DFT results

We ran PBEsol on Ag substituting for Ni in TbYNi4 (F-43m) (25% Ag) and found that its unit cell dimension a is 7.279 angstrom, its average nearest-neighbor distance at the 6-coordinate dopant site is 2.575 angstrom and its volume change per atom is 10.06 %.
We ran PBE on I replacing Se in cadmoselite (CdSe) (I doping level: 12.5%) and found that its unit cell dimension a is 4.469 angstrom, its lattice constant c is 7.320 angstrom, its average nearest-neighbor distance at the 4-coordinate dopant site is 3.068 angstrom and its volume change per atom is 6.059 %.
We ran r²SCAN+D3(BJ) on Bi substituting for S in Hf2SSe3 (P3m1) (1 in 4) and found that its unit cell dimension a is 3.719 angstrom, its lattice constant c is 12.55 angstrom, its average nearest-neighbor distance at the 3-coordinate dopant site is 2.992 angstrom and its volume change per atom is 2.784 %.
We ran PBEsol on BaFe2PbO6 (No. 123) and found that its unit cell dimension a is 3.880 angstrom and its lattice constant c is 7.728 angstrom.
We ran PBE on HgInAlO4 (Cm) and found that its unit cell dimension a is 5.799 angstrom, its lattice parameter b is 3.348 angstrom, its lattice constant c is 9.531 angstrom, its density is 7.450 g/cc, its average nearest-neighbor distance is 2.022 angstrom and its mean bond length at the Hg site for 4-fold coordination is 2.261 angstrom.
When RhCuAl4 (No. 97) is calculated with PBE, the unit cell dimension a is 6.037 angstrom and the lattice constant c is 5.036 angstrom.
We ran PBEsol on Zn substituting for Cu (4-fold site) in SrCu2Sb2 (Cmme) (1 in 12) and found that its unit cell dimension a is 6.412 angstrom, its lattice parameter b is 6.422 angstrom, its lattice constant c is 10.67 angstrom, its average nearest-neighbor distance at the 4-coordinate dopant site is 2.707 angstrom and its volume change per atom is 0.599 %.
We ran PBE on N replacing C (site 3 of 5) in SnSi4C5 (No. 160) (N doping level: 6.67%) and found that its unit cell dimension a is 3.193 angstrom, its lattice constant c is 39.27 angstrom, its average nearest-neighbor distance at the 4-coordinate dopant site is 1.960 angstrom and its volume change per atom is -0.433 %.